Within r²SCANh, AlZn₂LiS₄ (space group I4̄) is found to have an E_form of -1.25 eV atom⁻¹.
Within r²SCAN+rVV10, LiNa₂Cl₂ (space group P3̄m1) is found to have a magnetization M of 0.00 Bohr magnetons per atom.
GaCdTlCs₂Se₄ (space group P2₁2₁2₁) was studied in HSE06 hybrid DFT, where its calculated minimum direct band gap equals 2.75 eV, its volumetric mass density equals 4.99 g/cm^3 and its energy relative to the most stable decomposition products equals 11 meV per atom.
InNa₅P₆O₁₈ (space group P1) was studied in r²SCAN+rVV10, where its volume per atom equals 12.9 A^3/atom.
mercury gallium telluride (HgGa₂Te₄) (space group P2₁2₁2₁) was studied in HSE06 hybrid DFT, where its calculated minimum direct band gap equals 1.23 eV.
Within r²SCAN+rVV10, Mo₆ThTe₆Se₂ (space group R3̄) is found to have a volume per atom of 23.8 A^3/atom.
Within r2SCAN meta-GGA, ordered Mg₀.₅Hg₀.₅Sb (space group P2₁/c) is found to have a K0 of 41 GPa.
Within r²SCAN+rVV10, the (310) surface of Cd4InGaAs2S4 (space group Cm) is found to have a surface formation energy of 0.56 J/m².
Within optB86b-vdW, 2H-tungsten disulphide is found to have a volumetric mass density of 7.60 g/cm^3 and an energy relative to the most stable decomposition products of -894 meV per atom. As measured, it has a density of 7.5 g/cm³ (tungstenite, hexagonal, 283 K).
MnPd2 (space group Immm) was studied in r2SCAN meta-GGA, where its largest atomic magnetic moment equals 4.12 Bohr magnetons, its μ0M equals 0.00 T, its magnitude of the spin polarisation P at the Fermi energy equals 0.00 % and its energetic preference for ferromagnetism over the lowest-lying alternative ordering equals -122 meV per magnetic atom. Measurements on MnPd2 (orthorhombic, Pnma) find an ordered moment of 4 μB (powder, for Mn, sample with 32 at% Mn, neutron diffraction).
The (010) surface of Sr2CaSbO6 (space group P21/c) was studied in r2SCAN meta-GGA, where its surface formation energy equals 0.82 J/m².
Within r2SCAN meta-GGA, Rh₄La₃CaO₁₄ (space group R3̄m) is found to have an E_form of -2.12 eV atom⁻¹.
NbYB₄ (space group P6/mmm) was studied in r2SCAN meta-GGA, where its lowest principal value of ρe-ph at room temperature from r2SCAN with any correction for spin-orbit interaction equals 18.13 uOhm cm.
Al₁₄ScN₁₅ (space group Cmc2₁) was studied in r2SCAN meta-GGA, where its ε∞ equals 4.37, its minimum optical phonon frequency at q = 0 equals 85 cm⁻¹, its highest zone-centre vibrational frequency including the LO shift equals 916 cm⁻¹ and its mean infrared-active phonon frequency equals 603 cm⁻¹.
Within r²SCAN+U, Ni₂AsO₄F (space group Cc) is found to have a volume per atom of 11.4 A^3/atom.
CsSbO₃ (space group R3̄) was studied in HSE06 hybrid DFT, where its calculated minimum direct band gap equals 4.48 eV, its calculated electronic band gap Eg with SOC included equals 4.26 eV, its volumetric mass density equals 4.55 g/cm^3 and its energy relative to the most stable decomposition products equals -20 meV per atom.
Zr₇Hf₁₁N₂₄ (space group Amm2) was studied in HSE06 hybrid DFT, where its E_form equals -1.69 eV atom⁻¹.
Within r2SCAN meta-GGA, SnZrO₄ (space group Pmmm) is found to have a volumetric mass density of 6.06 g/cm^3, an energy relative to the most stable decomposition products of 40 meV per atom and an E_coh of 6.15 eV atom⁻¹.
Within r²SCAN+rVV10, Te3Se4 (space group R-3m) is found to have a plasma frequency ωp along a of 9.81 eV, an ωp,b of 9.81 eV, a Drude plasma frequency for E ∥ c of 7.81 eV and a maximum directional plasma frequency ωp,max of 9.81 eV.
Within r²SCAN, with independent particles, Cu₆Pt (space group R3̄m) is found to have an extinction coefficient k of the film at 248 nm of 1.54 and a film n at 248 nm of 1.64.
Within r²SCANh, LaAsS₃ (space group P2₁/m) (remark: without LO-TO splitting) is found to have a highest-frequency Γ mode without LO–TO splitting of 415 cm⁻¹.
Within r2SCAN meta-GGA, Ti₆NiSr₁₈Si₂O₃₆ (space group Fmmm) is found to have a volumetric mass density of 5.11 g/cm^3, an energy relative to the most stable decomposition products of 65 meV per atom and an E_coh of 5.95 eV atom⁻¹.
Within r²SCAN+rVV10, CdSb₂Te₄ (space group R3̄m) is found to have a K0 of 34 GPa.
Within r2SCAN meta-GGA, InMgPbNaSe₄ (space group Imma) is found to have a volume per atom of 24.4 A^3/atom.